PtRhB<sub>2</sub> (space group F222) was studied in HISS+SOC (remark: doubtful: the cell and its end members may not have kept one structure), where its alloy formation enthalpy from the I4/mmm parent compounds PtB and RhB equals 18.54 meV per atom.